* ordered Mg₀.₂₅Hg₀.₅Cd₀.₂₅Te in I4̄2m: r2SCAN and r2SCAN+rVV10 largest linear electro-optic coefficient 13.5 pm/V, max. electro-optic FOM (n³r) 357 pm/V, largest n³r divided by the dielectric constant along the field 23.7 pm/V
* Al₃ScC₃ in P6₃/mmc: r²SCAN largest linear electro-optic coefficient 0.00 pm/V, max. electro-optic FOM (n³r) 0.00 pm/V, largest n³r divided by the dielectric constant along the field 0.00 pm/V
* Zn₄KSb₃O₁₂ in R3: r²SCAN largest linear electro-optic coefficient 0.29 pm/V, max. electro-optic FOM (n³r) 2.10 pm/V, largest n³r divided by the dielectric constant along the field 0.24 pm/V
* C₇H₇CaNO₆ in C2/c: r2SCAN+rVV10 largest linear electro-optic coefficient 0.00 pm/V, max. electro-optic FOM (n³r) 0.00 pm/V, largest n³r divided by the dielectric constant along the field 0.00 pm/V
* K3Cu(CN)4 in R3c: r²SCAN largest linear electro-optic coefficient 1.93 pm/V, max. electro-optic FOM (n³r) 7.62 pm/V, largest n³r divided by the dielectric constant along the field 1.44 pm/V
* Cu₃P₁₁ in Cm: r²SCAN largest linear electro-optic coefficient 1.80 pm/V, max. electro-optic FOM (n³r) 79.0 pm/V, largest n³r divided by the dielectric constant along the field 6.20 pm/V
* Be₃Cd₄Si₃O₁₂Te in P4̄3n: r²SCAN largest linear electro-optic coefficient 2.04 pm/V, max. electro-optic FOM (n³r) 12.8 pm/V, largest n³r divided by the dielectric constant along the field 1.60 pm/V, refractive index (RI) 1.845
* Al₂SrSb₂O₇ in R32: r²SCAN largest linear electro-optic coefficient 1.03 pm/V, max. electro-optic FOM (n³r) 6.40 pm/V, largest n³r divided by the dielectric constant along the field 0.73 pm/V
* W₃Se₂S₄ in P6̄m2: r2SCAN and r2SCAN+rVV10 largest linear electro-optic coefficient 0.34 pm/V, max. electro-optic FOM (n³r) 16.4 pm/V, largest n³r divided by the dielectric constant along the field 1.26 pm/V
* wurtzite SiC: r²SCAN largest linear electro-optic coefficient 0.53 pm/V, max. electro-optic FOM (n³r) 9.47 pm/V, largest n³r divided by the dielectric constant along the field 0.88 pm/V
* chalcopyrite LiGaTe2 in I-42d: r2SCAN and r2SCAN+rVV10 largest linear electro-optic coefficient 5.19 pm/V, max. electro-optic FOM (n³r) 89.0 pm/V, largest n³r divided by the dielectric constant along the field 9.95 pm/V
* ordered MgGeAs₁.₅P₀.₅ in C2: r²SCAN largest linear electro-optic coefficient 4.53 pm/V, max. electro-optic FOM (n³r) 134 pm/V, largest n³r divided by the dielectric constant along the field 11.4 pm/V